cubic MgAgZnSn in No. 216 was studied in LAK (remark: doubtful: it includes the strain energy of another functional's geometry), where its ΔE$_f$ equals 0.22 eV atom⁻¹.
Within r²SCAN, Ba3SrZr2O8 in Amm2 is found to have a ΔE$_f$ of -3.43 eV atom⁻¹.
tetragonal CaIn$_2$Te$_4$ in No. 82 was studied in GGA-PBEsol, where its ΔE$_f$ equals -0.57 eV atom⁻¹.
Within GGA-PBEsol, trigonal Mo$_2$Cr in No. 164 is found to have a ΔE$_f$ of 0.43 eV atom⁻¹.
Experiment gives AuSn4 (phase not stated) a formation enthalpy of -9.25 kcal/mol (298.15 K). Within LAK, η-AuSn$_4$ in No. 68 (remark: doubtful: it includes the strain energy of another functional's geometry) is found to have a ΔE$_f$ of 0.22 eV atom⁻¹.
tetragonal ScBa$_2$BiO$_6$ in No. 123 was studied in GGA-PBEsol, where its ΔE$_f$ equals -2.50 eV atom⁻¹.
Within PET-MAD-S 1.6 (machine-learned potential), TaNbW2 in C2/m (C2/m order with 67% unlike pairs) is found to have a ΔE$_f$ of -0.05 eV atom⁻¹.
tetragonal Hf$_2$Pd in No. 139 was studied in PET-OMat-S (machine-learned potential), where its ΔE$_f$ equals -0.53 eV atom⁻¹.
Within GGA-PBE, monoclinic V$_3$Ni$_3$As$_2$ in No. 5 is found to have a ΔE$_f$ of -0.28 eV atom⁻¹.
pyrite-type palladium diselenide was studied in RPBE (remark: doubtful: it includes the strain energy of another functional's geometry), where its ΔE$_f$ equals -0.15 eV atom⁻¹.
trigonal Bi$_2$SbTe$_3$ in No. 164 was studied in rev-vdW-DF2, where its ΔE$_f$ equals -0.04 eV atom⁻¹.
orthorhombic Ba$_2$Hf$_2$SiCl$_5$ in No. 71 was studied in vdW-DF2 (remark: doubtful: it relaxed to a cell whose proportions differ from the given one's by over 8%), where its ΔE$_f$ equals -1.83 eV atom⁻¹.
Within PBE+D3(BJ), monoclinic NbMoS$_4$ in No. 6 is found to have a ΔE$_f$ of -1.10 eV atom⁻¹.
Within PET-OMat-S (machine-learned potential), trigonal Ga$_6$PAs$_2$Sb$_3$ in No. 156 is found to have a ΔE$_f$ of -0.20 eV atom⁻¹.
Within SevenNet-l3i5 (machine-learned potential), rhombohedral Mg$_2$CaHgSe$_4$ in No. 160 is found to have a ΔE$_f$ of -1.07 eV atom⁻¹.
rhombohedral Ir$_3$Se$_8$ in No. 148 was studied in GGA-PBEsol, where its ΔE$_f$ equals -0.33 eV atom⁻¹.
tetragonal InAl$_2$AsSb$_2$ in No. 119 was studied in GGA-PBE (remark: doubtful: it includes the strain energy of another functional's geometry), where its ΔE$_f$ equals -0.19 eV atom⁻¹.
monoclinic NiAgCu$_4$ in No. 8 was studied in LDA (remark: doubtful: it includes the strain energy of another functional's geometry), where its ΔE$_f$ equals 0.13 eV atom⁻¹.
tetragonal Sr$_2$SnZrO$_6$ in No. 123 was studied in MACE-MPA-0 (machine-learned potential), where its ΔE$_f$ equals -2.85 eV atom⁻¹.
In the lab, HfO2 (phase not stated) shows a formation enthalpy of -1118 kJ/mol, or -3.862 eV/atom (298 K). HfO2 in Pca21 was studied in r²SCAN, where its ΔE$_f$ equals -3.78 eV atom⁻¹.
TaMoSe4 in P-6m2 was studied in rev-vdW-DF2, where its ΔE$_f$ equals -0.73 eV atom⁻¹.
Within PET-OMat-S (machine-learned potential), orthorhombic Pt$_3$Li$_3$ZnSn in No. 25 is found to have a ΔE$_f$ of -0.50 eV atom⁻¹.
In2SeS in Pm was studied in PET-OMat-S+D3(BJ) (machine-learned potential), where its ΔE$_f$ equals -0.54 eV atom⁻¹.
Within GGA-PBE, cubic Hf$_3$ZrN$_4$ in No. 221 is found to have a ΔE$_f$ of -1.76 eV atom⁻¹.
CrMoN2 in P-3m1 (P-3m1 order with 12% unlike pairs) was studied in MACE-MPA-0 (machine-learned potential), where its ΔE$_f$ equals -0.43 eV atom⁻¹.
NbTi3O8 in C2/m was studied in rev-vdW-DF2 (remark: doubtful: it includes the strain energy of another functional's geometry), where its ΔE$_f$ equals -3.08 eV atom⁻¹.
HfNb2N3 in P-3m1 was studied in GGA-PBEsol, where its ΔE$_f$ equals -1.48 eV atom⁻¹.
Within GGA-PBE, orthorhombic CdHg$_2$S$_3$ in No. 44 (remark: doubtful: it includes the strain energy of another functional's geometry) is found to have a ΔE$_f$ of -0.33 eV atom⁻¹.
rhombohedral Fe$_5$Co$_4$Ni in No. 166 was studied in MACE-MPA-0 (machine-learned potential), where its ΔE$_f$ equals -0.03 eV atom⁻¹.
tetragonal SnZnO$_2$ in No. 129 was studied in LDA, where its ΔE$_f$ equals -1.30 eV atom⁻¹.
Within MACE-MPA-0 (machine-learned potential), monoclinic Mg4TeSSe2 in Pm is found to have a ΔE$_f$ of -1.18 eV atom⁻¹.
Within r²SCAN, cubic Ba$_3$CaF$_8$ in No. 221 is found to have a ΔE$_f$ of -4.18 eV atom⁻¹.